Simulation summary

InGa2Sb3 in Cmc2_1, No. 36, (110) slab, 13.0 Å film | rMS-RPBEl | calculated Eg^dir: 0.788 eV
In3Ga3AsSb5 in Cm, neutral In-on-Ga antisite (next to 4 Sb), 36-atom cell, from the pure elements | PBEsol | defect formation enthalpy ΔHf: 0.02 eV
TiV6Mo5, film with its surfaces parallel to the (010) planes, about 13 Å thick ({110} on the underlying cubic axes), with Mn for the outermost V | r²SCAN (remark: doubtful) | magnetization M: 0.34 μB per atom
Ba5Al5Si in P-6m2, No. 187, lanthanum atom occupying a barium lattice site (La(Ba)) (5-fold site), 1 in 15 | PBEsol | density of states N(E) averaged over approximately EF ± 0.4 eV: 0.484 states/eV per atom